{"compound": "Al3Ni2U", "space_group": "Cmmm", "system": "neutral Ni_U center, 36-atom simulation cell", "method": "r²SCAN", "near-Fermi-level density of states (DOS, window half-width ≈ 0.4 eV) [states/eV per atom]": 0.695, "DOS spin polarization near EF [%]": 6.88, "net spin magnetic moment per cell [Bohr magnetons]": 2.786, "largest single-site spin moment (m_max) [Bohr magnetons]": 2.198}
{"compound": "TiWPt2Al4", "space_group": "Pmm2", "system": "neutral Al vacancy (site 2 of 4), 32-atom cell", "method": "GGA-PBEsol", "near-Fermi-level density of states (DOS, window half-width ≈ 0.4 eV) [states/eV per atom]": 0.607}
{"compound": "SnAg2GeSi2P6", "space_group": "P1", "method": "r²SCAN", "near-Fermi-level density of states (DOS, window half-width ≈ 0.4 eV) [states/eV per atom]": 0.091, "G_VRH [GPa]": 37.26, "Young's modulus (Voigt–Reuss–Hill average) [GPa]": 96.97, "excess enthalpy over a mechanical mixture of Cm AgGeSiP3 and Cm AgSnSiP3 [meV per atom]": 3.668, "ν (Hill average)": 0.301, "vL (polycrystal) [km/s]": 5.534}
{"compound": "rutile IrO2", "system": "As_O center, 1 in every 16 substituted", "method": "optB86b-vdW", "near-Fermi-level density of states (DOS, window half-width ≈ 0.4 eV) [states/eV per atom]": 0.473}
{"compound": "Pt2PuSi2", "space_group": "Cmme", "method": "r²SCAN", "remark": "not the ground state", "near-Fermi-level density of states (DOS, window half-width ≈ 0.4 eV) [states/eV per atom]": 0.864, "DOS spin polarization near EF [%]": 45.81, "largest single-site spin moment (m_max) [Bohr magnetons]": 4.951}
{"compound": "Pd4LaSr3", "space_group": "P4/mmm", "system": "neutral Sr_i center, 32-atom simulation cell", "method": "r²SCAN", "near-Fermi-level density of states (DOS, window half-width ≈ 0.4 eV) [states/eV per atom]": 0.403}
{"compound": "MoAs", "space_group": "P3m1", "system": "neutral Mo interstitial, 36-atom cell", "method": "optPBE-vdW", "near-Fermi-level density of states (DOS, window half-width ≈ 0.4 eV) [states/eV per atom]": 0.557}
{"compound": "Sc4CS3", "space_group": "I4/mmm", "system": "Se substituting for S (site 2 of 2), 1 in 12", "method": "HSE12", "near-Fermi-level density of states (DOS, window half-width ≈ 0.4 eV) [states/eV per atom]": 0.272}
{"compound": "In6Ag7", "space_group": "R-3m", "method": "r²SCAN", "remark": "doubtful", "near-Fermi-level density of states (DOS, window half-width ≈ 0.4 eV) [states/eV per atom]": 0.328}
{"compound": "NbVO4", "space_group": "Pbcn", "method": "r²SCAN", "near-Fermi-level density of states (DOS, window half-width ≈ 0.4 eV) [states/eV per atom]": 0.218, "DOS spin polarization near EF [%]": 98.87, "largest single-site spin moment (m_max) [Bohr magnetons]": 1.523}
{"compound": "Cu2LaGeSi", "space_group": "I4mm", "method": "GGA-PBEsol", "near-Fermi-level density of states (DOS, window half-width ≈ 0.4 eV) [states/eV per atom]": 0.280}
{"compound": "ZrS", "space_group": "P4/nmm", "system": "Li substituting for Zr, 6.25% Li", "method": "HSE", "near-Fermi-level density of states (DOS, window half-width ≈ 0.4 eV) [states/eV per atom]": 0.413}
{"compound": "SnGaZnSb3", "space_group": "Imm2", "system": "neutral Sb_Sn center, 30-atom simulation cell", "method": "r²SCAN", "near-Fermi-level density of states (DOS, window half-width ≈ 0.4 eV) [states/eV per atom]": 0.117}
{"compound": "phi-Al10Mn3", "system": "Ag_Mn center, 1 in every 6 substituted", "method": "HSE", "near-Fermi-level density of states (DOS, window half-width ≈ 0.4 eV) [states/eV per atom]": 0.350, "DOS spin polarization near EF [%]": -4.28, "net spin magnetic moment per cell [Bohr magnetons]": 15.72, "largest single-site spin moment (m_max) [Bohr magnetons]": 3.574}
{"compound": "Bi5HfLa3", "space_group": "P63/mcm", "system": "Nb_Hf center, 1 in every 4 substituted", "method": "r²SCAN", "remark": "doubtful", "near-Fermi-level density of states (DOS, window half-width ≈ 0.4 eV) [states/eV per atom]": 0.304}
{"compound": "HfNiPdSn", "space_group": "F-43m", "method": "HSE", "near-Fermi-level density of states (DOS, window half-width ≈ 0.4 eV) [states/eV per atom]": 0.302, "excess enthalpy over a mechanical mixture of Fm-3m HfPd2Sn and Fm-3m HfNi2Sn [meV per atom]": 34.99}